compound, space group, case, functional, theoretical band gap [eV]
Y2SnTe4, Cm, at 2 GPa, HSE06, 0.9
Si4AsN3O2, #9, P1 order with 31% unlike pairs, LDA, 3.1